NaMgCuF6(11-20) surface (space group P312), 5.1 Å film by HISS (remark: doubtful: the run may have ended in a false, metastable or unconverged electronic or spin state) => net magnetization 0.0 μB/atom
full-Heusler TiFe2Si(110) surface, 4.0 Å film by r2SCAN+rVV10 (remark: doubtful) => highest spin magnetic moment among all atomic sites 1.950 Bohr magnetons
PbAl2O4 (space group Ama2) by HSE => enthalpy of formation -2.6 eV/atom
Pt2NiCuAl6 (space group P3m1), neutral platinum interstitial (Pt_i), 30-atom cell by GGA-PBEsol => density of states within about 0.4 eV of the Fermi energy 0.216 states/eV per atom
ordered In0.5Ga0.5S0.5Se0.5 (space group P2/m), magnesium atom occupying an indium lattice site (Mg_In), 1 in 8 by HSE => calculated largest energy gap near the Fermi level 1.285 eV, calculated energy gap between occupied and unoccupied states 0.000 eV
VMoSb4 (space group Cm), arsenic atom occupying an antimony lattice site (As_Sb) (next to 2 Mo, 3 Sb and 1 V), 1 in 24 by HSE => density of states within about 0.4 eV of the Fermi energy 0.313 states/eV per atom
MoSnS4 (space group Pmmn) by r2SCAN+rVV10 => density of states within about 0.4 eV of the Fermi energy 0.387 states/eV per atom
InCrFBr2 (space group P4/mmm), neutral indium vacancy (V_In), 30-atom cell by r²SCAN => density of states within about 0.4 eV of the Fermi energy 0.117 states/eV per atom, spin polarization P close to the Fermi level 98.68 %, total spin moment per cell 23 Bohr magnetons, highest spin magnetic moment among all atomic sites 3.218 Bohr magnetons
GaAl3N3P (space group Cm), neutral interstitial oxygen atom (O_i), 32-atom cell by HSE => calculated largest energy gap near the Fermi level 0.886 eV, calculated energy gap between occupied and unoccupied states 0.886 eV
zircon lutetium orthovanadate, cadmium atom occupying a lutetium lattice site (Cd_Lu), 1 in 8 by r²SCAN => lattice parameter a 7.024 Å, c-axis length 6.237 Å, mean dopant–neighbour distance over the 8 closest atoms 2.411 Å, relative variation of the volume per atom 0.592 %
TiAg2Cu3Al4 (space group Cm), neutral interstitial boron atom (B_i), 30-atom cell by HLE17 => density of states within about 0.4 eV of the Fermi energy 0.486 states/eV per atom
Pd2AuBi, (110)-oriented film, about 9 Å thick, with Pt for the outermost Au by LDA => E_vac − E_F 4.9 eV